DFT results

- tetragonal SrTiO3(001) with TiO2 termination, initially bare, after uptake of 5.0 HF/nm², 1.21 nm² cell: r²SCAN+rVV10 (remark: a rebuilt layer, which a real surface needn't reach; from a provisional projection) mean ICOHP in the starting surface of the titanium–oxygen back bonds that remain intact, surface Ti subsequently bonded to 2 added F -4.86 eV, final-state average ICOHP of the unbroken back bonds to O of surface Ti atoms having 2 added F neighbours -4.98 eV
- rearranged, initially bare m-ZrO2(001) slab with O replaced at an areal density of 5.6 nm⁻² by 2 Cl per O, 1.07 nm² cell: r²SCAN+rVV10 (remark: a rebuilt layer, which a real surface needn't reach; from a provisional projection) pre-modification ⟨ICOHP(Zr–O)⟩ over unbroken backbonds of outward-displaced surface Zr coordinated by 6 added Cl -5.85 eV, avg. intact Zr-O back-bond ICOHP (after modification, lifted surface Zr bonded to 6 added Cl) -5.26 eV
- surface obtained from clean α-Al2O3(1-102) by exchanging 1.6 O/nm² for 2 F apiece, 1.22 nm² cell: r²SCAN+rVV10 (remark: a rebuilt layer, which a real surface needn't reach; from a provisional projection) mean ICOHP in the starting surface of the aluminum–oxygen back bonds that remain intact, surface Al subsequently bonded to 1 added F -4.61 eV, final-state average ICOHP of the unbroken back bonds to O of surface Al atoms having 1 added F neighbours -4.99 eV
- fluorinated anatase TiO2(001) (4.7 nm⁻² terminal F) after O→F exchange of 2.3 O nm⁻², 2 F per O, 1.28 nm² cell: r²SCAN+rVV10 (remark: a rebuilt layer, which a real surface needn't reach; from a provisional projection) mean ICOHP in the starting surface of the titanium–oxygen back bonds that remain intact, surface Ti subsequently bonded to 1 added F -4.28 eV, final-state average ICOHP of the unbroken back bonds to O of surface Ti atoms having 1 added F neighbours -4.28 eV
- hexagonal La2O3(0001) with 3.3 HBr nm⁻² adsorbed on the initially clean surface, 1.20 nm² cell: r²SCAN+rVV10 (remark: a rebuilt layer, which a real surface needn't reach; from a provisional projection) mean ICOHP in the starting surface of the lanthanum–oxygen back bonds that remain intact, surface La subsequently bonded to 1 added Br -3.17 eV, final-state average ICOHP of the unbroken back bonds to O of surface La atoms having 1 added Br neighbours -3.40 eV
- initially bare α-MoO3(010), after replacing 7.0 O per nm² by S, 1.29 nm² cell: r²SCAN+rVV10 (remark: from a provisional projection; the slab may be too thin) mean ICOHP in the starting surface of the molybdenum–oxygen back bonds that remain intact, surface Mo subsequently bonded to 1 added S -5.58 eV, final-state average ICOHP of the unbroken back bonds to O of surface Mo atoms having 1 added S neighbours -5.72 eV
- initially bare C-type (bixbyite) Y2O3(111) after HBr adsorption to a surface coverage of 3.1 per square nanometer, 1.94 nm² cell: r²SCAN+rVV10 (remark: a rebuilt layer, which a real surface needn't reach; from a provisional projection) mean ICOHP in the starting surface of the yttrium–oxygen back bonds that remain intact, surface Y subsequently bonded to 1 added Br -3.86 eV, final-state average ICOHP of the unbroken back bonds to O of surface Y atoms having 1 added Br neighbours -3.44 eV